Compound	Symmetry	Functional	Remark	Enthalpy of formation [eV/atom]
tetragonal YTiCu₂	P4/mmm, No. 123	HSE	doubtful	-0.09
hexagonal WSnS₂Se₂	P-6m2, No. 187	MS2	doubtful: it includes the strain energy of another functional's geometry	-0.28
NbTa2Ge2Si4	C222	OFR2	-	-0.39
trigonal Ce₂O₂Se (cerium oxyselenide)	P-3m1, No. 164	MACE-MPA-0 (machine-learned potential)	-	-3.09